H-terminated Si(100)-(2×1) (one H per dimer atom), band of the wag of CH2 bonded to two C (one mode per cell) at the reacting site after the step Si-H* + Si(nPr)Cl3 → Si-Si(nPr)Cl2* + HCl, computational cell 1.2 nm² in area
functional: PBEsol
remark: not checked against measurements; the product may have lower forms; rough, from few k-points
absolute IR intensity A per cell (E ∥ surface, both directions summed): 0.4 km/mol

alpha-cristobalite SiO₂ (101) surface carrying 4.9 × 10¹⁴ single silanols/cm², band of the O-H stretch of hydrogen-bonded OH bonded to Si (the higher in wavenumber of 2 such; one mode per cell) at the reacting site after the step O-SiH2I* + H2O → O-SiH2(OH)* + HI (earlier: SiH2I2 binds at O-H and loses I as HI), computational cell 1.6 nm² in area
functional: r2SCAN+rVV10
remark: not checked against measurements; the product may have lower forms
IR intensity per cell with the field normal to the surface: 100 km/mol